First-principles data

Task: estimate the r²SCAN+U result for Ba2FeInO5 (barium iron indium oxide) in Imma (remark: without LO-TO splitting).
Answer: highest-frequency Γ mode without LO–TO splitting 766 1/cm

Q: What does r²SCAN+rVV10 give for SrAg2Te2 (strontium silver telluride) in P-3m1 (remark: without LO-TO splitting)?
A: The highest-frequency Γ mode without LO–TO splitting is 133 1/cm.